First-principles data

We ran scattering in proportion to the density of states in r2SCAN on BaGe2 (space group Pnma) (temperature: 900, doping: 20) and found that its Seebeck coefficient with 10²⁰ electrons per cm³ at 900 K, with scattering in proportion to the density of states is -237 μV/K and its Seebeck coefficient with 10²⁰ holes per cm³ at 900 K, with scattering in proportion to the density of states is 179 μV/K.
When SrCaSi (space group Pnma) (temperature: 900, doping: 20) is calculated with scattering in proportion to the density of states in r2SCAN with spin-orbit coupling, the Seebeck coefficient with 10²⁰ electrons per cm³ at 900 K, with scattering in proportion to the density of states is -82 μV/K and the Seebeck coefficient with 10²⁰ holes per cm³ at 900 K, with scattering in proportion to the density of states is 265 μV/K.